Calculated properties

tetragonal ordered ZrPdCuGa$_{0.5}$Al$_{0.25}$In$_{0.25}$ [I$\bar{4}$2m] / r2SCAN / cell volume per atom 16.1 Å³ per atom